Relaxed structures from a DFT study of Nb on In's site in InP (F-43m)

They can include metastable forms and reference structures, such as a clean host or a free molecule. Learned potentials proposed many of the starting structures, and made any amorphous part.

A periodic cell (In127NbP128, charge +2), relaxed in r2SCAN:
256
Lattice="-11.8135 11.8135 11.8135 11.8135 -11.8135 11.8135 11.8135 11.8135 -11.8135" pbc="T T T"
In 11.771 8.843 -8.844
In 8.843 11.772 -8.844
P 7.381 7.381 -7.382
P 13.293 7.399 -7.399
P 10.34 10.341 -7.369
P 7.399 13.294 -7.399
In 5.902 5.902 -5.902
In 11.807 5.912 -5.912
In 8.849 8.849 -5.893
In 5.912 11.808 -5.912
P 7.38 4.428 -4.428
P 13.291 4.438 -4.438
P 4.428 7.38 -4.428
P 10.338 7.383 -4.428
P 7.383 10.338 -4.428
P 4.438 13.291 -4.438
In 11.813 2.959 -2.959
In 17.706 2.964 -2.964
In 8.858 5.903 -2.951
In 14.764 5.91 -2.955
In 5.903 8.858 -2.951
In 2.958 11.813 -2.959
In 5.91 14.764 -2.955
In 2.964 17.706 -2.964
In 5.914 2.949 -2.949
In 2.948 5.914 -2.949
In 11.811 8.858 -2.944
In 8.857 11.812 -2.944
P 7.393 1.478 -1.478
P 13.286 1.48 -1.48
P 19.182 1.473 -1.473
P 4.414 4.414 -1.48
P 10.339 4.432 -1.478
P 16.241 4.43 -1.475
P 1.478 7.393 -1.478
P 7.375 7.375 -1.478
P 13.291 7.382 -1.475
P 4.431 10.339 -1.478
P 10.333 10.334 -1.473
P 1.479 13.286 -1.48
P 7.381 13.292 -1.475
P 4.43 16.241 -1.475
P 1.472 19.182 -1.473
P 1.393 1.393 -1.393
Nb -0.001 0 0
In 5.936 0 0
In 11.813 0 0
In 17.69 0 0
In 2.97 2.97 0.042
In 8.869 2.956 0.002
In 14.757 2.956 -0.002
In -0.001 5.936 0
In 5.901 5.901 0.006
In 11.813 5.907 0
In 2.955 8.87 0.002
In 8.854 8.855 0
In -0.001 11.814 0
In 5.906 11.814 0
In 2.955 14.758 -0.002
In -0.001 17.691 0
P 1.393 -1.393 1.393
P -1.394 1.393 1.393
P 7.393 -1.478 1.478
P 13.286 -1.48 1.479
P 19.182 -1.473 1.473
P 4.444 1.473 1.473
P 10.34 1.48 1.479
P 16.233 1.478 1.478
P 1.472 4.445 1.473
P 7.385 4.43 1.475
P 13.288 4.432 1.478
P -1.479 7.393 1.478
P 4.43 7.386 1.475
P 10.335 7.382 1.474
P 1.479 10.341 1.479
P 7.381 10.335 1.474
P -1.48 13.286 1.479
P 4.431 13.288 1.478
P 1.478 16.234 1.478
P -1.473 19.182 1.473
In 5.914 -2.949 2.949
In 17.712 2.949 2.949
In -2.95 5.914 2.949
In 11.815 8.858 2.944
In 8.857 11.815 2.944
In 2.948 17.713 2.949
In 11.813 -2.959 2.959
In 17.706 -2.964 2.964
In 2.97 0.042 2.97
In 8.869 0.002 2.956
In 14.757 -0.002 2.956
In 0.041 2.97 2.97
In 5.92 2.964 2.964
In 11.813 2.959 2.959
In 2.964 5.921 2.964
In 8.862 5.91 2.955
In 14.768 5.903 2.951
In 0.001 8.87 2.956
In 5.91 8.863 2.955
In -2.959 11.813 2.959
In 2.958 11.814 2.959
In -0.002 14.758 2.956
In 5.903 14.769 2.951
In -2.965 17.706 2.964
P 7.38 -4.428 4.428
P 13.291 -4.438 4.438
P 4.414 -1.48 4.414
P 10.339 -1.478 4.432
P 16.241 -1.475 4.43
P 1.472 1.473 4.445
P 7.385 1.475 4.43
P 13.287 1.478 4.432
P -1.481 4.414 4.414
P 4.432 4.432 4.432
P 10.335 4.438 4.438
P 16.246 4.428 4.428
P -4.429 7.38 4.428
P 1.475 7.386 4.43
P 7.385 7.385 4.433
P 13.288 7.383 4.428
P -1.479 10.339 4.432
P 4.438 10.336 4.438
P 10.335 10.335 4.42
P -4.439 13.291 4.438
P 1.478 13.288 4.432
P 7.383 13.289 4.428
P -1.476 16.241 4.43
P 4.428 16.247 4.428
In 5.902 -5.902 5.902
In 11.807 -5.912 5.912
In 8.858 -2.951 5.903
In 14.764 -2.955 5.91
In 2.949 -2.949 5.914
In -0.001 0 5.936
In 5.901 0.006 5.901
In 11.813 0 5.907
In -2.95 2.949 5.914
In 2.964 2.964 5.921
In 8.862 2.955 5.91
In 14.768 2.951 5.903
In -5.903 5.902 5.902
In 0.005 5.901 5.901
In 5.911 5.911 5.911
In 11.819 5.912 5.912
In -2.951 8.858 5.903
In 2.955 8.863 5.91
In 8.864 8.865 5.899
In -5.913 11.808 5.912
In -0.001 11.814 5.907
In 5.912 11.819 5.912
In -2.956 14.764 5.91
In 2.95 14.769 5.903
P 7.381 -7.381 7.381
P 13.293 -7.399 7.399
P 4.428 -4.428 7.38
P 10.338 -4.428 7.383
P 1.478 -1.478 7.393
P 7.375 -1.478 7.375
P 13.291 -1.474 7.382
P -1.479 1.478 7.393
P 4.43 1.475 7.386
P 10.335 1.474 7.382
P -4.429 4.428 7.38
P 1.475 4.43 7.386
P 7.385 4.433 7.385
P 13.288 4.428 7.383
P -7.382 7.381 7.381
P -1.478 7.375 7.375
P 4.433 7.385 7.385
P 10.333 7.399 7.399
P -4.428 10.338 7.383
P 1.474 10.335 7.382
P 7.399 10.333 7.399
P -7.4 13.294 7.399
P -1.475 13.292 7.382
P 4.427 13.289 7.383
In 11.771 -8.843 8.843
In 8.849 -5.893 8.849
In -5.893 8.849 8.849
In 11.855 8.843 8.843
In -8.844 11.772 8.843
In 8.843 11.855 8.843
In 5.903 -2.951 8.858
In 11.811 -2.944 8.858
In 2.955 0.002 8.869
In 8.854 0 8.855
In 11.815 2.944 8.858
In 0.001 2.956 8.869
In 5.91 2.955 8.863
In -2.951 5.903 8.858
In 2.955 5.91 8.863
In 8.864 5.899 8.864
In 0 8.855 8.855
In 5.899 8.864 8.864
In -2.944 11.812 8.858
In 2.943 11.815 8.858
P 10.34 -7.369 10.341
P 7.383 -4.428 10.338
P 4.431 -1.478 10.339
P 10.333 -1.473 10.334
P 1.479 1.479 10.341
P 7.381 1.474 10.335
P -1.479 4.432 10.339
P 4.438 4.438 10.336
P 10.335 4.42 10.335
P -4.428 7.383 10.338
P 1.474 7.382 10.335
P 7.399 7.399 10.333
P -7.369 10.341 10.341
P -1.473 10.334 10.334
P 4.42 10.335 10.335
P 10.42 10.42 10.42
In 8.843 -8.843 11.772
In 5.912 -5.912 11.808
In 2.958 -2.959 11.813
In 8.857 -2.944 11.812
In -0.001 0 11.813
In 5.906 0 11.813
In 8.857 2.944 11.815
In -2.959 2.959 11.813
In 2.958 2.959 11.814
In -5.913 5.912 11.808
In -0.001 5.907 11.813
In 5.912 5.912 11.819
In -8.844 8.843 11.772
In -2.944 8.858 11.812
In 2.943 8.858 11.815
In 8.843 8.843 11.855
P 7.399 -7.399 13.294
P 4.438 -4.438 13.291
P 1.479 -1.48 13.286
P 7.381 -1.474 13.292
P -1.48 1.48 13.286
P 4.431 1.478 13.288
P -4.439 4.438 13.291
P 1.478 4.432 13.288
P 7.383 4.428 13.289
P -7.4 7.399 13.294
P -1.475 7.382 13.292
P 4.427 7.383 13.289
In 5.91 -2.955 14.764
In 2.955 -0.002 14.757
In -0.002 2.956 14.757
In 5.903 2.951 14.769
In -2.956 5.91 14.764
In 2.95 5.903 14.769
P 4.43 -1.475 16.241
P 1.478 1.478 16.234
P -1.476 4.43 16.241
P 4.428 4.428 16.247
In 2.964 -2.964 17.706
In -0.001 0 17.691
In 2.948 2.949 17.713
In -2.965 2.964 17.706
P 1.472 -1.473 19.182
P -1.473 1.473 19.182

A periodic cell (In127NbP128, charge +1, net moment 1 μB), relaxed in r2SCAN:
256
Lattice="-11.8135 11.8135 11.8135 11.8135 -11.8135 11.8135 11.8135 11.8135 -11.8135" pbc="T T T"
In 8.859 11.82 -8.86
In 11.815 8.872 -8.848
P 7.385 7.388 -7.381
P 13.288 7.384 -7.382
P 10.333 10.358 -7.362
P 7.388 13.291 -7.372
In 5.907 5.909 -5.906
In 8.859 8.86 -5.9
P 7.381 4.429 -4.431
P 13.291 4.429 -4.431
P 4.433 7.388 -4.43
P 10.334 7.379 -4.43
P 7.388 10.348 -4.429
P 13.287 10.331 -4.426
P 7.371 16.244 -4.43
In 5.906 2.953 -2.953
In 11.813 2.953 -2.953
In 17.72 2.953 -2.953
In 2.955 5.909 -2.953
In 8.857 5.903 -2.952
In 14.769 5.903 -2.954
In 11.813 8.846 -2.953
In 5.891 14.767 -2.953
In 5.907 8.864 -2.949
In 8.852 11.809 -2.933
P 1.478 1.476 -1.478
P 7.381 1.477 -1.475
P 13.291 1.478 -1.475
P 19.195 1.475 -1.477
P 4.431 4.431 -1.477
P 10.334 4.429 -1.476
P 16.244 4.429 -1.475
P 1.476 7.383 -1.477
P 7.382 7.384 -1.476
P 13.291 7.379 -1.477
P 4.425 10.336 -1.475
P 10.339 10.331 -1.48
P 1.472 13.287 -1.473
P 7.371 13.29 -1.476
P 4.422 16.243 -1.477
P 1.474 19.199 -1.475
In 11.813 0.004 0
In 17.721 0.001 0.002
In 2.955 2.952 -0.004
In 8.857 2.953 0.003
In 14.769 2.953 0.003
In 5.905 5.906 0.002
In 11.812 5.903 0
In 2.95 8.856 0.003
In 8.856 8.855 0.005
In -0.001 11.807 0.007
In 5.897 11.807 0.007
In 11.79 11.819 -0.005
In 8.852 14.747 0.004
In 2.946 14.765 0.002
In -0.001 17.727 0.007
In 5.899 17.717 -0.003
In 2.952 20.672 0
P 1.474 -1.475 1.477
P 13.288 -1.477 1.476
P 19.198 -1.474 1.481
P 4.43 1.477 1.477
P 10.336 1.477 1.476
P 16.246 1.476 1.482
P 1.478 4.43 1.473
P 7.379 4.431 1.481
P 13.29 4.429 1.476
P -1.476 7.382 1.477
P 4.427 7.381 1.481
P 10.338 7.384 1.476
P 1.475 10.327 1.487
P 7.382 10.335 1.478
P -1.475 13.289 1.479
P 4.425 13.289 1.478
P 1.474 16.245 1.479
P -1.476 19.207 1.487
In 2.957 -0.005 2.949
In 8.862 -0.003 2.95
In -0.001 2.953 2.94
In 14.764 5.91 2.95
In 11.811 8.872 2.942
In 5.907 14.763 2.95
In 17.721 -2.951 2.957
In 14.766 0 2.955
In 5.905 2.949 2.957
In 11.813 2.953 2.952
In 17.72 2.958 2.957
In 2.953 5.9 2.953
In 8.86 5.906 2.955
In -0.003 8.849 2.965
In 5.904 8.857 2.957
In -2.953 11.814 2.952
In 2.95 11.81 2.958
In 8.856 11.808 2.959
In -0.001 14.767 2.955
In -2.951 17.723 2.958
In 2.952 17.72 2.952
P 13.288 -4.431 4.43
P 4.431 -1.478 4.429
P 10.337 -1.487 4.42
P 16.243 -1.476 4.431
P 1.474 1.48 4.425
P 7.387 1.475 4.429
P 13.288 1.475 4.429
P -1.475 4.427 4.425
P 4.425 4.429 4.441
P 10.338 4.431 4.429
P 16.239 4.431 4.429
P 7.383 7.382 4.431
P 13.288 7.394 4.42
P -1.476 10.337 4.432
P 4.427 10.332 4.433
P 10.338 10.338 4.43
P 1.476 13.291 4.431
P 7.382 13.29 4.43
P -1.478 16.243 4.431
P 4.433 16.244 4.426
P 1.479 7.362 4.451
In 11.813 -5.907 5.911
In 2.957 -2.959 5.902
In 8.862 -2.957 5.904
In 14.766 -2.952 5.908
In 0.022 0.005 5.912
In 5.915 -0.007 5.9
In 11.813 -0.006 5.901
In 17.712 0.003 5.91
In 2.96 2.933 5.903
In -2.962 2.973 5.903
In 8.866 2.952 5.905
In 14.76 2.955 5.905
In -0.024 5.902 5.912
In 5.913 5.904 5.91
In 11.813 5.913 5.901
In 17.71 5.914 5.9
In -2.958 8.865 5.902
In 2.953 8.86 5.914
In 8.86 8.859 5.908
In -0.001 11.817 5.907
In 5.905 11.812 5.908
In -2.957 14.767 5.905
In 2.955 14.767 5.905
In 8.857 14.765 5.911
In 0 17.716 5.907
P 7.381 -7.382 7.384
P 13.291 -7.383 7.385
P 4.43 -4.43 7.384
P 10.336 -4.431 7.384
P 7.387 -1.478 7.382
P 13.288 -1.478 7.383
P 4.441 1.476 7.383
P 10.34 1.473 7.38
P 16.235 1.477 7.384
P 7.391 4.43 7.384
P 13.286 4.433 7.381
P -1.475 7.389 7.387
P 4.425 7.372 7.385
P 10.338 7.385 7.383
P 16.239 7.385 7.382
P -4.431 10.336 7.384
P 1.478 10.341 7.384
P 7.379 10.332 7.383
P -7.383 13.289 7.384
P -1.479 13.292 7.383
P 4.431 13.291 7.383
P 10.334 13.289 7.385
P -1.434 1.551 7.459
P 1.432 4.355 7.459
In 2.96 -0.004 8.84
In -2.962 5.911 8.84
In 11.813 -8.86 8.86
In 8.857 -5.904 8.86
In 11.813 -2.955 8.86
In 5.905 -2.95 8.856
In 8.866 -0.002 8.859
In 14.76 -0.002 8.862
Nb -0.001 2.953 8.86
In 5.921 2.953 8.86
In 11.813 2.953 8.86
In 2.96 5.911 8.88
In 8.866 5.908 8.862
In 14.76 5.908 8.859
In -5.907 8.856 8.856
In -0.001 8.874 8.86
In 5.905 8.856 8.865
In 11.813 8.861 8.86
In -8.858 11.811 8.86
In -2.957 11.818 8.859
In 2.955 11.818 8.862
In 8.857 11.811 8.86
P 10.334 -7.383 10.336
P 7.379 -4.426 10.338
P 4.425 -1.466 10.336
P 10.338 -1.478 10.338
P 7.391 1.477 10.337
P 1.432 1.551 10.262
P -1.433 4.355 10.262
P 4.441 4.43 10.337
P 10.34 4.433 10.34
P -4.426 7.372 10.336
P 1.474 7.389 10.334
P 7.387 7.385 10.338
P -7.381 10.332 10.338
P -1.479 10.341 10.337
P 4.43 10.336 10.337
P 10.336 10.337 10.336
In 8.857 -8.859 11.81
In 5.905 -5.905 11.813
In 11.812 -5.907 11.81
In 2.953 -2.954 11.807
In 8.86 -2.952 11.813
In 5.913 0.003 11.811
In 2.96 2.973 11.818
In 8.866 2.955 11.815
In 0.022 5.902 11.809
In 5.915 5.914 11.821
In -2.954 8.86 11.807
In 2.957 8.865 11.819
In 8.862 8.864 11.817
In -5.906 11.812 11.813
P 10.334 -10.337 13.287
P 7.382 -7.383 13.291
P 4.427 -4.426 13.288
P 1.479 -1.456 13.269
P 7.383 -1.476 13.29
P -1.475 1.48 13.296
P 4.425 1.478 13.279
P -4.426 4.429 13.279
P 1.474 4.427 13.296
P 7.387 4.431 13.292
P -7.384 7.382 13.29
P -1.481 7.362 13.269
P 4.431 7.385 13.292
P -4.429 10.332 13.288
In 8.856 -5.902 14.762
In 5.904 -2.95 14.764
In 2.953 0.007 14.767
In -0.001 2.953 14.781
In 5.905 2.958 14.763
In -2.954 5.9 14.767
In 2.957 5.912 14.772
In 0.002 8.849 14.756
In -5.906 8.857 14.764
P 7.382 -4.429 16.242
P 4.427 -1.474 16.24
P 1.478 1.477 16.248
P 7.379 1.476 16.239
P -1.479 4.43 16.248
P 4.43 4.43 16.243
P -4.429 7.381 16.24
In 2.95 -2.949 17.717
In -0.001 0 17.724
In 5.905 0.001 17.719
In 2.955 2.955 17.725
In -5.906 5.906 17.719
P 1.476 -1.476 19.198
In 0 0 23.623

A periodic cell (In127NbP128, net moment 2 μB), relaxed in r2SCAN:
256
Lattice="-11.8135 11.8135 11.8135 11.8135 -11.8135 11.8135 11.8135 11.8135 -11.8135" pbc="T T T"
In 11.815 8.869 -8.869
In 8.869 11.815 -8.869
P 7.383 7.383 -7.383
P 13.288 7.39 -7.389
P 10.337 10.337 -7.383
P 7.389 13.289 -7.389
In 5.906 5.907 -5.906
In 11.812 5.91 -5.91
In 8.86 8.861 -5.908
In 5.91 11.812 -5.91
P 7.381 4.429 -4.429
P 13.289 4.433 -4.433
P 4.429 7.382 -4.429
P 10.336 7.384 -4.43
P 7.383 10.336 -4.43
P 4.433 13.29 -4.433
In 5.905 2.952 -2.952
In 11.813 2.955 -2.955
In 17.721 2.953 -2.953
In 2.951 5.906 -2.952
In 8.859 5.906 -2.953
In 14.766 5.907 -2.954
In 5.906 8.86 -2.953
In 11.813 8.86 -2.953
In 2.955 11.814 -2.955
In 8.86 11.814 -2.953
In 5.907 14.767 -2.954
In 2.953 17.722 -2.953
P 7.383 1.476 -1.476
P 13.289 1.477 -1.477
P 19.197 1.477 -1.476
P 4.424 4.424 -1.475
P 10.336 4.43 -1.477
P 16.243 4.43 -1.477
P 1.476 7.384 -1.476
P 7.38 7.381 -1.476
P 13.29 7.383 -1.476
P 4.43 10.337 -1.477
P 10.336 10.336 -1.476
P 1.477 13.29 -1.477
P 7.383 13.29 -1.476
P 4.429 16.243 -1.477
P 1.476 19.197 -1.476
P 1.429 1.429 -1.429
Nb 0 0 0
In 5.905 0 0
In 11.813 0 0
In 17.721 0 0
In 2.944 2.945 -0.001
In 8.86 2.954 0
In 14.766 2.953 0
In 0 5.905 0
In 5.903 5.903 0.002
In 11.813 5.907 0
In 2.953 8.86 0
In 8.858 8.859 0
In 0 11.813 0
In 5.906 11.814 0
In 2.953 14.767 0
In 0 17.722 0
P 1.429 -1.429 1.43
P -1.43 1.429 1.43
P 7.383 -1.476 1.477
P 13.289 -1.477 1.478
P 19.197 -1.477 1.477
P 4.43 1.477 1.477
P 10.337 1.477 1.478
P 16.243 1.476 1.476
P 1.476 4.43 1.477
P 7.383 4.43 1.478
P 13.29 4.43 1.477
P -1.477 7.384 1.476
P 4.429 7.384 1.478
P 10.336 7.383 1.477
P 1.477 10.337 1.478
P 7.383 10.337 1.477
P -1.478 13.29 1.478
P 4.43 13.29 1.477
P 1.476 16.243 1.476
P -1.477 19.197 1.477
In 2.944 -0.001 2.945
In -0.002 2.945 2.945
In 5.905 -2.952 2.952
In 11.813 -2.955 2.955
In 17.721 -2.953 2.953
In 8.86 0 2.954
In 14.766 0 2.954
In 5.905 2.953 2.953
In 11.813 2.955 2.955
In 17.721 2.952 2.952
In -2.952 5.906 2.952
In 2.953 5.906 2.953
In 8.86 5.908 2.954
In 14.767 5.906 2.954
In 0 8.86 2.954
In 5.907 8.86 2.954
In 11.813 8.86 2.954
In -2.955 11.814 2.955
In 2.954 11.813 2.955
In 8.86 11.814 2.954
In -0.001 14.767 2.954
In 5.906 14.768 2.954
In -2.953 17.722 2.953
In 2.951 17.721 2.952
P 7.381 -4.429 4.429
P 13.289 -4.433 4.433
P 4.423 -1.475 4.424
P 10.336 -1.477 4.43
P 16.243 -1.477 4.43
P 1.476 1.477 4.43
P 7.383 1.478 4.43
P 13.29 1.477 4.43
P -1.476 4.424 4.424
P 4.43 4.431 4.431
P 10.337 4.433 4.433
P 16.245 4.429 4.429
P -4.429 7.382 4.429
P 1.477 7.384 4.43
P 7.384 7.384 4.432
P 13.291 7.384 4.43
P -1.477 10.337 4.43
P 4.432 10.337 4.433
P 10.337 10.337 4.43
P -4.433 13.29 4.433
P 1.476 13.29 4.43
P 7.383 13.291 4.43
P -1.478 16.244 4.43
P 4.428 16.245 4.429
In 5.906 -5.906 5.907
In 11.812 -5.91 5.911
In 2.951 -2.952 5.906
In 8.859 -2.953 5.906
In 14.766 -2.954 5.908
In 0 0 5.906
In 5.903 0.001 5.903
In 11.813 0 5.907
In -2.952 2.952 5.906
In 2.953 2.953 5.906
In 8.86 2.954 5.908
In 14.767 2.953 5.906
In -5.907 5.906 5.907
In 0.001 5.903 5.903
In 5.907 5.907 5.907
In 11.814 5.91 5.911
In -2.954 8.859 5.906
In 2.954 8.86 5.908
In 8.861 8.862 5.908
In -5.911 11.812 5.911
In -0.001 11.814 5.907
In 5.91 11.815 5.911
In -2.955 14.767 5.908
In 2.953 14.768 5.906
P 7.382 -7.383 7.383
P 13.288 -7.39 7.39
P 4.429 -4.429 7.382
P 10.336 -4.43 7.384
P 1.476 -1.476 7.384
P 7.38 -1.476 7.381
P 13.29 -1.477 7.384
P -1.477 1.476 7.384
P 4.429 1.478 7.384
P 10.336 1.477 7.384
P -4.429 4.429 7.382
P 1.477 4.43 7.384
P 7.384 4.432 7.385
P 13.291 4.43 7.384
P -7.383 7.383 7.383
P -1.477 7.381 7.381
P 4.431 7.384 7.385
P 10.338 7.389 7.39
P -4.431 10.336 7.384
P 1.476 10.337 7.384
P 7.389 10.338 7.39
P -7.39 13.289 7.39
P -1.477 13.29 7.384
P 4.429 13.291 7.384
In 11.814 -8.869 8.869
In 8.86 -5.908 8.861
In 5.906 -2.953 8.86
In 11.813 -2.953 8.86
In 2.953 0 8.861
In 8.858 0 8.859
In 0 2.954 8.861
In 5.907 2.954 8.86
In 11.813 2.953 8.86
In -2.954 5.906 8.86
In 2.954 5.907 8.86
In 8.861 5.908 8.862
In -5.909 8.861 8.861
In -0.001 8.859 8.859
In 5.907 8.862 8.862
In 11.812 8.869 8.869
In -8.869 11.815 8.869
In -2.954 11.814 8.86
In 2.953 11.814 8.86
In 8.868 11.812 8.869
P 10.336 -7.384 10.337
P 7.383 -4.43 10.336
P 4.43 -1.477 10.337
P 10.336 -1.476 10.336
P 1.477 1.477 10.337
P 7.383 1.476 10.337
P -1.477 4.43 10.337
P 4.432 4.433 10.338
P 10.337 4.43 10.338
P -4.431 7.384 10.336
P 1.476 7.383 10.337
P 7.389 7.39 10.338
P -7.384 10.337 10.337
P -1.477 10.336 10.336
P 4.429 10.337 10.338
P 10.384 10.384 10.384
In 8.869 -8.869 11.815
In 5.91 -5.911 11.812
In 2.954 -2.955 11.814
In 8.86 -2.953 11.814
In 0 0 11.814
In 5.906 0 11.814
In -2.955 2.955 11.814
In 2.954 2.955 11.814
In 8.86 2.953 11.814
In -5.911 5.91 11.812
In -0.001 5.907 11.814
In 5.91 5.91 11.815
In -8.87 8.869 11.815
In -2.954 8.86 11.814
In 2.953 8.86 11.814
In 8.869 8.869 11.812
P 7.389 -7.39 13.289
P 4.433 -4.433 13.29
P 1.477 -1.477 13.29
P 7.383 -1.477 13.291
P -1.478 1.477 13.29
P 4.43 1.477 13.29
P -4.434 4.433 13.29
P 1.476 4.43 13.29
P 7.383 4.43 13.291
P -7.39 7.39 13.289
P -1.477 7.383 13.291
P 4.429 7.384 13.291
In 5.907 -2.954 14.767
In 2.953 0 14.767
In -0.001 2.953 14.767
In 5.906 2.953 14.768
In -2.955 5.907 14.767
In 2.953 5.906 14.768
P 4.429 -1.477 16.244
P 1.476 1.476 16.243
P -1.478 4.43 16.244
P 4.429 4.429 16.246
In 2.953 -2.953 17.722
In 0 0 17.722
In -2.954 2.953 17.722
In 2.951 2.952 17.722
P 1.476 -1.477 19.197
P -1.477 1.477 19.197
